Simulation summary

When Ta4Co7Ni in C2/m is calculated with PET-OMat-S (machine-learned potential), the enthalpy of formation is -0.2 eV/atom.
We ran MACE-MPA-0 (machine-learned potential) on orthorhombic RbDyPdO3 in Imm2 and found that its enthalpy of formation is -1.9 eV/atom.
When BaScAg2Sb4 in P4mm is calculated with DFT-PBEsol, the enthalpy of formation is -0.5 eV/atom.
We ran PBE+D3(BJ) on rhombohedral AuAlCl4 in R-3m and found that its enthalpy of formation is -0.6 eV/atom.
When cubic perovskite SrHfS3 is calculated with DFT (LDA), the enthalpy of formation is -1.8 eV/atom.
We ran DFT-r2SCAN on orthorhombic Cu2InGaO4 in Imm2 and found that its enthalpy of formation is -1.4 eV/atom.
We ran PBE+D3(BJ) on monoclinic Mg2ZnCl6 in C2/m and found that its enthalpy of formation is -1.7 eV/atom.
When trigonal ScBP2 in P3m1 is calculated with PBE+D3(BJ), the enthalpy of formation is -0.4 eV/atom.
We ran DFT-r2SCAN on orthorhombic WMoS3O in Imm2 (remark: doubtful: the cells may differ in a second way, such as a distortion that only some of them made, so their differences needn't come from the stated change) and found that its enthalpy of formation is -0.8 eV/atom.
We ran DFT-PBE on tetragonal GeBi2S2Te2 in I-4m2 (remark: doubtful: it includes the strain energy of another functional's geometry) and found that its enthalpy of formation is -0.1 eV/atom.
When monoclinic InGa5Al2P8 in Cm is calculated with PET-OMat-S+D3(BJ) (machine-learned potential), the enthalpy of formation is -0.4 eV/atom.
When orthorhombic HfTi3Si2Ge2 in Pmmm is calculated with DFT-r2SCAN, the enthalpy of formation is -0.5 eV/atom.